## amorphous In-Ga-Zn oxide (In:Ga:Zn = 1:1:2), O atom (bonded to 3 In; 3.89 Å from the defect) at interstitial H (charge +1; as a hydroxyl; nearest metals Zn at 2.3 Å, Zn at 2.4 Å, Ga at 2.8 Å, Zn at 3.1 Å and Ga at 3.2 Å)
LAK on r2SCAN geometries results
remark: such values missed their lab check; a learned potential made the glass
¹⁷O quadrupole coupling constant (C_Q): 4.16 MHz

## model structure 3 for the SiO2-on-Si(001) system, Si dangling bond (backed by three Si, a centre of the Pb family) with B in place of the Si (charge 0; 1.2 Å into the Si from the interface; nearest its centre are B at 0.0 Å, Si at 2.0 Å and Si at 2.0 Å) in a stack
PBEsol on HSE06 geometries results
remark: atoms' shifts narrowly missed their lab check; one small model of the interface
initial-state contribution to the defect-induced Si 2p binding-energy shift ΔEB of an individual atom 2.0 Å from the defect center (algebraically lower of 2 distinct shifts at that distance): -0.08 eV
defect-induced ΔEB(Si 2p) (initial state, averaged over 2 atoms 2.0 Å from the defect center, higher of 2 distinct values there): 0.00 eV
defect-induced initial-state O 1s core-level shift for one atom 3.0 Å from the defect center: -0.06 eV
defect-induced initial-state O 1s core-level shift for one atom 3.3 Å from the defect center: -0.02 eV
change in Si 2p binding energy on introducing the defect (initial-state model, 3-atom average at 3.4 Å from the defect centre): 0.03 eV
change in Si 2p binding energy on introducing the defect (initial-state model, 2-atom average at 3.7 Å from the defect centre): 0.00 eV

## amorphous gallium-zinc oxide (2:1 Ga:Zn), O atom (bonded to 2 Ga and 1 Zn; 3.43 Å from the defect) at interstitial H (charge +1; as a hydroxyl; nearest metals Ga at 2.4 Å, Zn at 2.4 Å, Ga at 2.6 Å, Ga at 3.1 Å and Ga at 3.3 Å)
HSE06 on r2SCAN geometries results
remark: such values missed their lab check; a learned potential made the glass
¹⁷O quadrupole coupling constant (C_Q): 5.45 MHz

## gas-phase dissociation InMe(NEt2) → InMe + NEt2
CCSD(T)//ωB97X-D3(BJ) results
remark: not checked against measurements
BDE(0 K): 1.09 eV

## polar Pca2₁ orthorhombic Hf0.5Zr0.5O2, (101) thin film, -1% epitaxial strain, one Hf16Zr16O64 SQS supercell, lowest unconstrained path found for ferroelectric switching of 32 f.u.
HSE06 on r2SCAN+rVV10 geometries results
remark: not checked against measurements
transition-state energy for polarization switching, relative to the initial polar state: 62.9 meV per formula unit

## wurtzite aluminum nitride, complex of sulfur on the nitrogen site and a missing nitrogen atom, ground-state configuration in each charge state
HSE06 results
remark: not checked against measurements
lowest principal value of the defect elastic dipole, q = -1, Fermi energy at the valence-band maximum (expansion positive): 12.8 eV
intermediate principal value of the elastic dipole tensor (positive = expansive) for charge state -1, Fermi level at the VBM: 17.6 eV
P_max(q = -1, EF = E_VBM), largest eigenvalue of the elastic dipole tensor (positive = expansion): 27.4 eV

## diamond-cubic germanium, complex of a substitutional phosphorus atom and a monovacancy, measured cell parameters, net charge 0, electron spin 1/2, defect symmetry close to Cs
DD-PBE0 on HSE06 geometries results
remark: probably depends on the cell's size; sensitive to the k-mesh
spin population summed over all Ge atoms: 0.99 electrons
spin population summed over all P atoms: 0.01 electrons

## ruthenium(0001) carrying a quarter monolayer of oxygen in hcp hollows, (2×2), band of the antisymmetric Ti-O stretch of O bonded to three Ru and Ti (mixed with the Ru-O stretch of O bonded to three Ru and Ti; symmetric Ti-N stretch of N bonded to two C and Ti; one mode per cell) at the reacting site after the step Ti(NMe2)4 → Ti(NMe2)3* + NMe2*, lateral cell size 1.0 nm²
rev-vdW-DF2 results
remark: such values missed their lab check in r2SCAN+rVV10; the product may have lower forms
harmonic normal-mode frequency: 556 cm⁻¹

## β-Si3N4(0001) with 6.0 NH2 and 6.0 NH per nm², band of the scissor of NH2 bonded to Si (5 modes per cell) at the reacting site before the step N-H* + Hf(NMe2)4 → N-Hf(NMe2)3* + HNMe2, 1.5 nm² cell
GGA-PBEsol results
remark: not checked against measurements; rough, from few k-points
infrared intensity per cell, sum of the two in-plane polarizations: 42 km/mol

## a free-standing (001) film of 6 cation layers cut from monoclinic (P21/c) Hf0.5Zr0.5O2, Hf and Zr in alternate planes, 2×1 cell, bare, doped with 2 Ga for Hf and 1 O vacancy per 53 Å² cell, dopants in the outermost cation layer at the face with the lower vacuum level before doping
r2SCAN+rVV10 results
remark: not checked against measurements
⟨ECoN⟩ of Ga: 4.35
mean Ga bond distance: 1.911 angstrom
average Bader effective charge of Ga: 1.92 e
Ga–Ga nearest-neighbour separation: 3.54 angstrom
smallest separation between gallium and a vacant oxygen site: 2.55 angstrom
mean change in the vectors of bonds distant from the dopant sites: 0.02 angstrom

## wurtzite zinc oxide in P6_3mc, #186, complex of lithium on the zinc site and silicon on the zinc site, charge +1, Cs symmetry, local vibrational mode: the highest of 8 found about its light atoms, mainly a stretch of O-Si
PBEsol at r2SCAN's lattice results
remark: its lab check passed, but had no case like this; further local modes may be missing
mode frequency (harmonic): 845 cm⁻¹

## 4H-silicon carbide, complex of germanium on the silicon site and a missing silicon atom, Si_k–Si_k site pair, M(q = -2) = 2 μ_B, M(q = -3) = 1 μ_B
HSE06 results
remark: the spin is unsure; the pair isn't bound at some charges
mass-weighted atomic displacement between the relaxed -2 and -3 charge states: 0.71 amu^½ Å
largest atomic displacement between the -2 and -3 charge states: 0.07 angstrom